First-principles data

With SCAN, we obtain for orthorhombic TiRu4Ge3 in Pmmm, orthorhombic (remark: doubtful: it includes the strain energy of another functional's geometry) a formation energy from the elements of -0.5 eV/atom.

Calculations on tetragonal Ca5Au4In in P4/mmm, tetragonal with LAK (remark: doubtful: it includes the strain energy of another functional's geometry) yield a formation energy from the elements of -0.8 eV/atom.